DFT results

According to r2SCAN+U, LiNiSbO4 (space group Imma) has a calculated Eg (direct) of 2.15 eV.
According to r2SCAN, intermetallic Mn4Fe2Zn (space group No. 139) has a maximum local magnetic moment of 3.62 μB, a saturation magnetisation μ_0M_s of 0.74 T and a Fermi-level spin polarization magnitude of 12 %.
According to r2SCAN, intermetallic Ni3Pd5 (space group No. 123) has a formation energy of 0.02 eV atom⁻¹.
At the r2SCAN level, Cu3Ge4ReO12 (space group No. 148) shows a formation energy of -1.28 eV atom⁻¹.
According to r2SCAN, intermetallic YNi2In (space group No. 51) has a modulus of rigidity of 47 GPa and an elastic modulus (E) of 122 GPa.
According to r2SCAN+rVV10, BiMgO2Cl (space group No. 11) has a calculated band gap Eg of 4.10 eV.
At the r2SCAN level, MgGe2F6 (space group No. 14) shows a volume per atom of 18.4 Å3/atom.
According to HSE06, KBaYF6 (space group P-6) has a calculated Eg (direct) of 9.01 eV and a volumetric mass density of 4.60 g/cc.
According to r2SCAN+D4, C6H12PON3 (space group R3m) has a formation energy of -0.18 eV atom⁻¹.
According to r2SCANh, MgCdB2O5 (space group No. 7) has a formation energy of -2.44 eV atom⁻¹.
At the r2SCAN level, potassium thallium aluminum oxide (KTlAl2O4) (space group No. 148) shows a volumetric mass density of 5.15 g/cc, a formation energy with respect to competing phases of 0 meV/atom and a cohesion energy of 5.25 eV atom⁻¹.
According to r2SCAN+U, ferric arsenate (FeAsO4) (space group No. 82) has a volumetric mass density of 3.03 g/cc and a formation energy with respect to competing phases of 44 meV/atom. As measured, FeAsO4 (monoclinic, P21/c) has a density of 4.32 g/cm³ (single crystal, specific gravity).
At the HSE06 level, thallium aluminum fluoride (Tl2AlF5) (space group No. 123) shows a calculated Eg (direct) of 5.06 eV.
According to PBE, intermetallic GdMg8Ru (space group No. 123) has a volumetric mass density of 3.35 g/cc, a formation energy with respect to competing phases of 33 meV/atom, a cohesion energy of 2.28 eV atom⁻¹ and a density of states at the Fermi level of 0.47 per eV per atom.
At the r2SCAN level, V3CAs (space group Cmcm) shows a modulus of rigidity of 85.7 GPa and an elastic modulus (E) of 225 GPa.
According to HSE06, rubidium radium tantalum oxide (RbRa2Ta3O10) (space group No. 38) has a calculated band gap Eg of 3.52 eV.
At the HSE06 level, chalcopyrite copper aluminum disulfide shows a calculated band gap Eg of 3.17 eV. As measured, CuAlS2 (I-42d) has a band gap of 3.49 eV (chalcopyrite, direct).
At the r2SCAN level, Cs2OsO4 (space group P63/mcm) shows a formation energy of -1.54 eV atom⁻¹.
According to r2SCAN+rVV10, Na2CuBe3P3 (space group P63mc) has a modulus of rigidity of 42 GPa and an elastic modulus (E) of 104 GPa.
According to HSE06, thallium copper zirconium sulfide (TlCuZrS3) (space group No. 63) has a volume per atom of 21.9 Å3/atom.
According to r2SCAN, IrTe (space group P63/mmc) has a formation energy of 0.07 eV atom⁻¹.
According to PBE, rubidium aluminate (RbAlO2) (space group No. 92) has a formation energy of -2.51 eV atom⁻¹.
At the r2SCAN level, lithium palladium fluoride (LiPd2F5) (space group No. 11) shows a maximum local magnetic moment of 1.34 μB, a saturation magnetisation μ_0M_s of 0.00 T and an energy gain of the FM state over the most stable alternative spin configuration of -91 meV per magnetic atom.
According to r2SCAN, silver platinum oxide (AgPt3O6) (space group No. 166) has a volumetric mass density of 9.98 g/cc, a formation energy with respect to competing phases of 143 meV/atom, a cohesion energy of 4.11 eV atom⁻¹ and a density of states at the Fermi level of 0.06 per eV per atom.